Computed values

Q: What does r²SCAN+rVV10 give for monoclinic Mo2(OH)Cl5 in Pm?
A: The formation energy per atom is -1.2 eV/atom.

Q: What does r2SCAN give for orthorhombic K2LiGaN2 in Ibam?
A: The formation energy per atom is -0.3 eV/atom.

Q: What does r2SCAN give for orthorhombic Ba2InS3Cl in Cmc21?
A: The formation energy per atom is -1.9 eV/atom.

Q: What does r²SCAN+U give for trigonal LiV2F6 in P-31c?
A: The formation energy per atom is -3.2 eV/atom.

Q: What does r2SCAN give for tetragonal BeSiO3 in I-42d?
A: The formation energy per atom is -2.9 eV/atom.

Q: What does r²SCAN+rVV10 give for monoclinic SbAsS3 in P21/c?
A: The formation energy per atom is -0.2 eV/atom.

Task: estimate the r2SCAN result for orthorhombic NbBeB4 in Cmmm.
Answer: formation energy per atom -0.3 eV/atom

Task: estimate the r²SCAN+rVV10 result for orthorhombic K2AgCuO4 in Amm2.
Answer: formation energy per atom -1.0 eV/atom

Task: estimate the r2SCAN result for YTiSi in P4/nmm.
Answer: formation energy per atom -0.7 eV/atom

Task: estimate the r2SCAN result for monoclinic Na2CdO2 in C2/c.
Answer: formation energy per atom -1.3 eV/atom

Q: What does r2SCAN give for hexagonal Co6IrPd in P-6m2?
A: The formation energy per atom is 0.0 eV/atom.

Task: estimate the r²SCAN+rVV10 result for trigonal ThHf2O6 in P321.
Answer: formation energy per atom -3.8 eV/atom

Q: What does r²SCAN+rVV10 give for triclinic AgFeCl5 in P-1?
A: The formation energy per atom is -0.9 eV/atom.

Task: estimate the r²SCAN+U result for CaFeO2Cl in C2/m.
Answer: formation energy per atom -2.4 eV/atom

Task: estimate the r²SCAN+U result for spinel MgMn2O4 in I41/amd.
Answer: formation energy per atom -2.3 eV/atom

Q: What does r²SCAN+rVV10 give for orthorhombic Ba2AuN in Cmcm?
A: The formation energy per atom is -0.7 eV/atom.

Q: What does r²SCAN+U give for monoclinic Na5Fe4O9 in C2/m?
A: The formation energy per atom is -1.7 eV/atom.

Task: estimate the PBE result for triclinic K2AgBSe4 in P-1.
Answer: formation energy per atom -0.6 eV/atom

Task: estimate the r2SCAN result for hexagonal La2Ga3Si in P6/mmm.
Answer: formation energy per atom -0.8 eV/atom

Task: estimate the r²SCAN+rVV10 result for RbSrCaCl5 in Fmmm.
Answer: formation energy per atom -2.7 eV/atom

Q: What does r²SCAN+rVV10 give for orthorhombic Cs2PdI2Br2 in Cmmm?
A: The formation energy per atom is -1.2 eV/atom.

Task: estimate the PBE result for tetragonal BaCu2Se2 in I4/mmm.
Answer: formation energy per atom -0.9 eV/atom

Q: What does r²SCAN+U+rVV10 give for monoclinic MnBr in P21/m?
A: The formation energy per atom is -0.6 eV/atom.

Task: estimate the r²SCAN+rVV10 result for LiNiF3 in R-3.
Answer: formation energy per atom -2.6 eV/atom

Task: estimate the PBE result for alpha-NaFeO2 in R-3m.
Answer: formation energy per atom -1.4 eV/atom
In experiments on NaFeO2 (R-3m), the formation enthalpy is -698 kJ/mol (trigonal, 298 K).

Task: estimate the PBE result for tetragonal Mn2B in I4/mcm (spin-unpolarized).
Answer: formation energy per atom -0.4 eV/atom
In experiments on Mn2B (tetragonal, I4/mcm), the formation enthalpy is -91.6 kJ/mol, or -0.316 eV/atom (298 K).

Q: What does r2SCAN give for orthorhombic Tl2ThF6 in Pccm?
A: The formation energy per atom is -3.2 eV/atom.

Task: estimate the r²SCAN+U result for monoclinic Na4MnOF4 in Cm.
Answer: formation energy per atom -2.7 eV/atom

Task: estimate the PBE result for magnetite (Fe3O4) in Fd-3m.
Answer: formation energy per atom -1.3 eV/atom
Measurements on Fe3O4 (Fd-3m) find a formation enthalpy of -1118.4 kJ/mol (magnetite, 298.15 K).

Task: estimate the PBE result for tetragonal KTlBr4 in I41/a.
Answer: formation energy per atom -0.9 eV/atom

Q: What does r2SCAN give for Fe2Be2Si in I4/mmm (no spin)?
A: The formation energy per atom is -0.1 eV/atom.

Q: What does r2SCAN give for hexagonal Ba2NiGe3 in P6/mmm?
A: The formation energy per atom is -0.6 eV/atom.